## B6C [R-3m]
hybrid DFT (HSE06) results
remark: without LO-TO splitting
highest Γ-point phonon frequency: 1242 1/cm

## NiPt$_{5}$Fe$_{2}$ [I4/mmm, no. 139]
hybrid DFT (HSE06) results
density of electronic states g(E) within roughly 0.2 eV on either side of the Fermi level: 0.336 states/eV per atom
degree of spin polarisation around E$_{F}$: -36.41 %
maximum local spin moment: 3.806 μ_B

## Ba3Sr2CaF6 [C2/m]
SevenNet-l3i5 (machine-learned potential) results
remark: doubtful: it relaxed to a cell whose proportions differ from the given one's by over 8%
Debye temperature from elastic constants: 183.8 K

## NbSe2H [R3m]
HSE06+D3 results
highest Gamma-point phonon wavenumber of the calculated cell: 1339 1/cm

## Y$_{2}$C$_{3}$N$_{6}$ [C2/m, no. 12]
DFT (LDA) results
conduction-band effective mass: 0.76 mₑ

## Ca$_{2}$FeCo$_{3}$Si$_{2}$P$_{2}$ [C2, no. 5], (001) biaxial strain, ε = -2.4%
PET-MAD-S 1.6 (machine-learned potential) results
volume: 14 Å3/atom

## AuGaSe$_{2}$ [P$\bar{4}$m2, no. 115]
PBEsol+D3(BJ) results
min. optical phonon freq. at Γ (imag. as negative): -31.00 1/cm

## TaFe4Pd [F-43m]
DFT (r2SCAN) results
E$_{f}$: -0.1 eV per atom

## BiSb$_{3}$SeTe$_{5}$ [Cm, no. 8]
HSE06+D3(BJ) results
computed E$_{gap}$: 0.4 eV

## GeSc2STe3 [R3m], +1% biaxial strain in the (0001) plane
DFT (r2SCAN) results
density of electronic states g(E) within roughly 0.2 eV on either side of the Fermi level: 0.251 states/eV per atom

## cubic elpasolite Cs$_{2}$KInCl$_{6}$
WC results
computed E$_{gap}$: 3.4 eV

## MgHg$_{3}$S$_{4}$ [P$\bar{4}$m2, no. 115]
HLE17 results
hole effective mass (harmonic mean over directions): 0.375 mₑ